{"formula": "free-standing (011) slab of monoclinic (P21/c) ZrO2 with 8 cation layers", "case": "H2O uptake: 1 per 38 Å² per face", "xc": "one-shot HSE06 on r²SCAN+rVV10 orbitals and geometries", "remark": "not checked against measurements; sensitive to the arrangement of H; the k-mesh can miss a band edge", "electron affinity (EA) based on the bulk conduction band edge, averaged over the top and bottom surfaces [eV]": 1.58}
{"formula": "a free-standing (001) film of 5 cation layers cut from tetragonal (P42/nmc) HfO2", "case": "indexed on a 3.6 × 3.6 × 5.2 Å cell, bare", "xc": "r²SCAN+rVV10", "remark": "not checked against measurements; it may have no barrier to the lower form; only metastable; the k-mesh can miss a band edge", "electron affinity (EA) based on the bulk conduction band edge, averaged over the top and bottom surfaces [eV]": 3.12}
{"formula": "free-standing (001) slab of monoclinic (P21/c) Hf0.5Zr0.5O2 with 2 cation layers", "case": "layered order with Hf and Zr each on every other plane, no surface passivation", "xc": "one-shot HSE06 on r²SCAN+rVV10 orbitals and geometries", "remark": "not checked against measurements; it may have no barrier to the lower form; only metastable; the k-mesh can miss a band edge", "electron affinity (E_vac − bulk EC), higher-E_vac face [eV]": 2.61, "electron affinity from the bulk CBM at the surface with the lower vacuum level [eV]": 2.52}